- HgPb$_{2}$SSe$_{2}$ (P3m1, #156), with the lattice vectors of Cd$_{2}$HgSSe$_{2}$: DFT (PBEsol) (remark: doubtful: a control may not isolate what it is meant to, or may not be quite as described) min. optical phonon freq. at Γ (imag. as negative) -28.20 cm-1
- CuNaS (P6$_{3}$/mmc, #194): DFT (r2SCAN) volume 17.7 Å³/atom
- Nb6RuAlC4 (P-6m2): PET-MAD-S 1.6 (machine-learned potential) volume 13.3 Å³/atom
- Ni$_{2}$Nb (Immm, #71): DFT (r2SCAN) volume 12.8 Å³/atom
- Sn$_{2}$Au$_{4}$Sr$_{3}$Ba (C2, #5): rev-vdW-DF2 (remark: doubtful: it includes the strain energy of another functional's geometry) energy relative to the composition-weighted average of Ba$_{2}$Au$_{2}$Sn and Sr$_{2}$Au$_{2}$Sn in their Immm forms 6.835 meV/atom
- Al$_{2}$GaNP$_{2}$ (P3m1, #156), ε$_{biax}$ = +0.5% in the (0001) plane: DFT (PBEsol) (remark: doubtful: the gap is so narrow that the bands may be crossed or inverted) computed lowest direct band-gap energy E$_{dir}$ 0.065 eV
- AlB2N3 (I-4m2): DFT (PBEsol) min. optical phonon freq. at Γ (imag. as negative) 330.2 cm-1, lattice thermal conductivity at 300 K, averaged over x, y and z 191.5 W/(m K), κ$_{L}$ perpendicular to c at 300 K 220.9 W/(m K), Tr(κ$_{L}$)/3 at 300 K with zero isotopic mass variance 204.9 W/(m K)
- Al$_{6}$N$_{4}$PAs (P3m1, #156): r2SCAN+D4 heat of formation -0.99 eV atom⁻¹
- Al3PAs2 (I-4m2), at 3 GPa: HSEsol computed lowest direct band-gap energy E$_{dir}$ 2.407 eV
- Zn$_{2}$NaKP$_{2}$ (P4mm, #99), with the lattice vectors of RbNaZn$_{2}$P$_{2}$: hybrid DFT (HSE06) computed band gap 1.14 eV
- Ba2HgO3 (R-3m): DFT (PBEsol) Debye characteristic temperature from elastic data 168.6 K
- WNbVC$_{3}$ (I4mm, #107), [100] axis strained uniaxially by +1.5%: DFT (PBEsol) volume 10.2 Å³/atom
- BaPO$_{3}$ (R3m, #160): DFT-LDA computed band gap 1.07 eV
- rock-salt CaO, [110] axis strained uniaxially by -1.6%: r2SCAN+D3(BJ) min. optical phonon freq. at Γ (imag. as negative) 283.9 cm-1, mean clamped-ion dielectric constant 3.534, long-wavelength refractive index n$_{∞}$ averaged over polarisation directions 1.880; vs experiment: unstrained CaO (lime, cubic, Fm-3m): refractive index = 1.84 (at 589 nm); unstrained CaO (rock-salt, Fm-3m): electronic permittivity = 3.3
- MoTiSSe$_{3}$ (P3m1, #156): DFT-LDA volume 19.3 Å³/atom
- Ga$_{3}$Cs$_{3}$SbAs$_{2}$H$_{3}$ (R3, #146): PET-MAD-S 1.6 (machine-learned potential) heat of formation -0.46 eV atom⁻¹
- CsHO (Cmc2$_{1}$, #36): DFT (r2SCAN) computed lowest direct band-gap energy E$_{dir}$ 4.557 eV
- BeLiP (R$\bar{3}$m, #166): DFT (PBEsol) computed lowest direct band-gap energy E$_{dir}$ 2.080 eV
- LaBaSi$_{2}$Ge$_{2}$ (P$\bar{3}$m1, #164): DFT (PBEsol) heat of formation -0.58 eV atom⁻¹
- MgCd$_{2}$SSe$_{2}$ (P3m1, #156): r2SCAN+rVV10 volume 26.4 Å³/atom
- Ni$_{3}$BaO$_{4}$ (Cmmm, #65): DFT (PBEsol) min. optical phonon freq. at Γ (imag. as negative) -48.93 cm-1
- Sc$_{2}$SnSe$_{4}$ (R$\bar{3}$m, #166): hybrid DFT (HSE06) computed band gap 1.24 eV
- HfSi (P6$_{3}$/mmc, #194): PET-OMAD-S (machine-learned potential) relative total energy (Pnma phase taken as zero) 800.6 meV/atom
- MgZn2SeTe2 (P3m1), +2.4% uniaxial strain along [0001]: DFT (PBEsol) volume 27.9 Å³/atom
- Pt$_{2}$SiGe$_{3}$ (Pm, #6): DFT-LDA density of states within about 0.4 eV of the Fermi energy 0.366 states/eV per atom
- Al$_{3}$NiTi$_{2}$ (R$\bar{3}$m, #166), with the lattice vectors of Ti$_{2}$PdAl$_{3}$: hybrid DFT (HSE06) computed band gap 0.00 eV
- GeSiC$_{2}$ (R3m, #160), pressure: 15 GPa: r2SCAN50 computed band gap 3.26 eV
- cubic Hf$_{3}$N$_{4}$ (I$\bar{4}$3d, #220): AM05 computed lowest direct band-gap energy E$_{dir}$ 0.851 eV; vs experiment: band gap = 1.8 eV (cubic Th3P4 type, nearly direct; spectroscopy combined with theory, soft X-ray spectroscopy)
- Ga$_{2}$In$_{2}$TeSe$_{2}$S (Cm, #8): r2SCAN+D3(BJ) directional harmonic mean hole mass ⟨1/m$_{h}$*⟩⁻¹ 0.364 mₑ, frequency of the highest optical mode at Γ in the computed cell 287.5 cm-1, energy relative to the composition-weighted average of In$_{4}$TeSe$_{2}$S and Ga$_{4}$TeSe$_{2}$S in their Cm forms 13.05 meV/atom
- CsKBr2 (Fm-3m): DFT (PBEsol) CBM effective mass 0.31 mₑ
- Ga$_{2}$SbBi (I$\bar{4}$2d, #122): DFT (PBEsol) density of states within about 0.2 eV of the Fermi energy 0.041 states/eV per atom
- TiSiC$_{2}$ (P3m1, #156), [0001] axis strained uniaxially by -3%: DFT (r2SCAN) volume 11.5 Å³/atom